Within hybrid DFT (HSE06), C on Sb's site in Al4Sb3As [P-43m] (an ordered alloy) is found to have a r$_{min}$(C–Al), charge state q = -1 of 2.03 Å and a Δr(C) from the lattice site, q = -1 of 0.02 Å.